First-principles data

We ran rev-vdW-DF2//r2SCAN+rVV10 on the reaction O-H* + Cu(acac)2 → O-Cu(acac)* + Hacac (first ligand exchange) on hydroxylated α-Al2O3(0001), with 15.3 bridging OH per nm² (1.37 nm² cell) (remark: not checked against measurements) and found that its adsorption energy prior to reaction, negative for binding is -1.62 eV, its energy change on going from the separated reactants to the separated products is 0.44 eV, its best-site reaction energy including product desorption, from separated reactants to separated products (best of the sites found) is 0.11 eV, its reaction energy to the adsorbed product state, referenced to the separated reactants, before desorption is -0.38 eV and its E$_{des}$ (product) is 0.82 eV.
When a Ga atom (bonded to 4 O; to 5 O without the defect; 2.44 Å from the defect) at interstitial H (charge -1; as H on metal; nearest metals In at 1.7 Å, Ga at 2.4 Å, Ga at 2.9 Å, In at 2.9 Å and In at 3.2 Å) in amorphous In-Ga-Zn oxide (In:Ga:Zn = 3:1:1) is calculated with r2SCAN meta-GGA (remark: not checked against measurements; a learned potential made the glass; usually not the lowest form at this charge; without the cell's charged background, about 0.2 eV higher per unit of positive charge; with the core hole its sign may differ), the initial-state Ga 1s core-level binding energy shift relative to the Ga average in the defect-free film is 0.33 eV and the initial-state Ga 1s core-level shift (CLS) from the same atom's binding energy in the pristine structure is 0.23 eV.
When bare 2×2-reconstructed Si(111) containing adatoms and rest atoms, following chlorine adsorption to 10.4 × 10¹⁴ cm⁻² (A = 1.53 nm² per surface cell) is calculated with r2SCAN+rVV10 (remark: a rebuilt layer, which a real surface needn't reach), the initial mean Bader charge of surface Si later bonded to 1 added Cl is 0.02 e, the mean QTAIM (Bader) atomic charge of surface Si in the modified surface, 1 added Cl attached is 0.70 e, the initial mean bond distance to back-bonded Si neighbours, intact bonds, for surface Si that takes up 1 added Cl is 2.388 angstrom and the average length of the unbroken Si–Si back bonds after surface modification, for surface Si atoms with 1 added Cl attached is 2.350 angstrom.
When a complex of a scandium dopant on a hafnium site and a scandium dopant on a hafnium site (Sc$_\text{Hf}$–Sc$_\text{Hf}$) in HfZrO$_{4}$ (Pc) (polar orthorhombic phase, Hf and Zr in alternate (001) planes, charge -1, spin 1/2, about C1 symmetry, nucleus: O with 2 Sc at 2.15 to 2.25 Å and 1 Zr at 2.25 Å, with the most spin) is calculated with DD-PBE0 on HSE06 geometries (remark: this charge is never the stable one), the isotropic part of the ¹⁷O hyperfine tensor is -41.9 MHz, the anisotropic part b of the ¹⁷O hyperfine interaction (A∥ = a$_{iso}$ + 2b) is -121 MHz, the ¹⁷O NQCC is -14.1 MHz and the site spin magnetisation (Voronoi-cell integration) is 0.817 electrons.
We ran r2SCAN on HSE06 geometries on a nickel substitutional (Ni$_\text{C}$) in diamond (C) (charge -2, spin 1, about C3v symmetry, nucleus: Ni with 4 C at 1.77 to 1.78 Å, part of the defect and with the most spin) (remark: transition-metal guests' couplings missed their lab check; much of the isotropic part may be the PAW potential's error; the orbital term is left out, and may be large) and found that its A$_{iso}$(⁶¹Ni) is 22.6 MHz.
When an O atom (bonded to 1 In and 2 Zn; to 1 In and 3 Zn without the defect; 3.43 Å from the defect) at an O vacancy with one H 3.2 Å away (charge -1; as H on metal; the missing O was bonded to 4 Zn; the metals nearest to the vacant site are Zn at 1.5 Å, Zn at 1.6 Å, Zn at 2.0 Å, Zn at 2.7 Å and Zn at 3.2 Å) in amorphous In-Zn oxide (In:Zn = 1:3) is calculated with r2SCAN meta-GGA (remark: such values missed their lab check; a learned potential made the glass; it may ionize in a larger cell; metals trap two of the electrons, and in HSE06 such forms are almost never as stable as charge +1), the ¹⁷O quadrupole coupling C_Q (eQV_zz/h) is 3.68 MHz and the asymmetry η$_{Q}$ of the quadrupole coupling tensor is 0.55.
When the aqueous oxidation of the Si-Si bond of Si(OH)2-Si on an edge of a ten-atom cage cut from silicon and capped with H, as on a (100) face (a cluster model of silicon) by H2O2 with NH3 (3 further explicit waters, etchant at 1 mol/L, its parts already together, multistep oxidation) is calculated with ωB97M-V/SMD//B3LYP-D4 (remark: this method missed its lab check; the change with temperature is unreliable), the Δ‡G at 80 °C (greatest increase from the reactants or any preceding local minimum) is 58.0 kJ mol⁻¹ and the log10 of the per-bond transition state theory rate in s⁻¹ at 80 °C with 1 M preformed etchant complex is 4.3.
When a complex of a lutetium dopant on a hafnium site and a titanium dopant on a hafnium site (Lu$_\text{Hf}$–Ti$_\text{Hf}$) in monoclinic HfO$_{2}$ (charge +1, spin 1, about C1 symmetry, nucleus: Ti with 7 O at 1.82 to 2.22 Å, part of the defect, 2.08 Å from the atom with the most spin) is calculated with r2SCAN on HSE06 geometries (remark: transition-metal guests' couplings missed their lab check; much of the isotropic part may be the PAW potential's error; the orbital term is left out, and may be large; in a test radical the isotropic part was over 25% off the all-electron value), the A$_{iso}$(⁴⁷Ti) is 2.71 MHz.
We ran ωB97M-V//r2SCAN+rVV10 on the reaction Sn* + 4 F* + 2 SiH4(g) → Sn vacancy + SnH2F2(g) + 2 SiH3F(g) at a top Sn atom (originally bonded to 6 F) on SnF4(001) (1.65 nm² cell) (remark: r2SCAN+rVV10 missed its lab check on which materials etch) and found that its net reaction energy per atom removed is 2.39 eV.
When a Mo atom (in C12H30MoN4; bonded to 4 N, and to W of the surface) of reacted Mo(NtBu)2(NMe2)2 (split into C10H24MoN3 (on W) and C2H6N (on W)) on clean W(110) (coverage 0.67 × 10¹⁴ cm⁻²) is calculated with RPBE ΔSCF on r2SCAN+rVV10 geometries (remark: not checked against measurements; other products may be lower; less sure for a transition metal in a compound), the core-level Mo 3d5/2 binding-energy shift (relative to Mo bonded to 4 N in gaseous Mo(NtBu)2(NMe2)2, after adding the adsorbate-free surface's work function) is -1.83 eV.
When an ordered monolayer of the amine C4H11N (R-NH2 → RNH2*, R = butyl) on bare ZrN(100) (4.77 molecules per nm², 1 per cell) is calculated with rev-vdW-DF2 (remark: this kind of calculation missed its lab check), the SAM thickness (uncoated surface's top atom to molecules' top atom, H atoms excluded) is 7.0 angstrom.
When Nb_5 cluster on the clean Ta-terminated θ-TaN(0001) surface (most stable isomer lying flat on the surface) is calculated with DFT (PBEsol), the minimum Nb–Nb distance within the cluster is 2.35 angstrom, the nearest-neighbour distance to surface Ta is 2.59 angstrom, the net atomic charge summed over the cluster, Bader method is -0.27 e, the net spin magnetisation of the cluster by Hirshfeld partitioning is 0.0 μ_B and the cluster–substrate binding energy excluding the relaxation of the detached cluster (positive = bound) is 19.31 eV.
We ran HSE06 at r2SCAN's lattice on a complex of a silicon dopant on a gallium site and a missing gallium atom (Si$_\text{Ga}$–v$_\text{Ga}$) in GaAs (charge 0, Cs symmetry, local vibrational mode: the 2nd highest of 3) (remark: the ground state's spin is unsure) and found that its harmonic mode frequency ω (64-site supercell, Brillouin zone sampled at one point) is 373 1/cm.
We ran r2SCAN meta-GGA on an interstitial sulfur atom (S$_\text{i}$) in Ni$_{2}$Al$_{3}$ (P$\bar{3}$m1) (most stable site, S replaces Ni and kicks it off its lattice site, S bonded to 7 Al, displaced Ni off-lattice, S from H$_{2}$S releasing H$_{2}$) (remark: not checked against measurements; the lowest interstitial has a host atom off its site, which may take a high barrier to reach; in the undisturbed crystal it would dissolve less, bind to vacancies more strongly and perhaps move faster) and found that its E$_{sol}$ (no ZPE) is 1.56 eV and its ZPE-corrected solution energy is 1.47 eV.
When a surface O atom (bonded to H and In, and to Hf of the adsorbate; 0.5 Å above the adsorbate-free surface's top heavy atom) beside reacted Hf(NEtMe)4 (turned into C12H33HfN4 (with H from the slab, on O)) on hydroxylated bixbyite In$_{2}$O$_{3}$(111) substrate with 3.4 × 10¹⁴ bridging OH groups/cm² (coverage 0.56 × 10¹⁴ cm⁻²) is calculated with HSE06 ΔSCF on r2SCAN+rVV10 geometries (remark: its lab check passed, but had no case like this; other products may be lower), the O 1s binding energy (referenced to the vacuum level of the adsorbate-free surface, calibrated to one measured line) is 535.86 eV and the XPS chemical shift of O 1s from the substrate component is 2.04 eV.
When phosphorus on the silicon sublattice at the Si core of a basal 90° Shockley partial in SiC (P6$_{3}$mc) (4H polytype, Burgers vector 1/3⟨1-100⟩, line along ⟨11-20⟩, glide plane (0001), core structure: glide set, with the single-period reconstruction, one defect per 12.3 Å of line) is calculated with r2SCAN meta-GGA (remark: this method missed its lab check in Si), the binding energy to the dislocation (positive = attractive) at a Fermi level 0.51 eV above the VBM is 0.61 eV and the binding energy to the dislocation (positive = attractive) at a Fermi level 2.07 eV above the VBM is 1.68 eV.